Computed values

Zr<sub>3</sub>Co<sub>8</sub>Al (R3m) / r2SCAN+SOC / MAE per unit volume: 0.092 MJ/m³ / MAE: 0.012 meV per magnetic atom / anisotropy field: 0.36 T / dimensionless magnetic hardness (κ): 0.53 / theoretical maximum energy product: 81 kJ/m³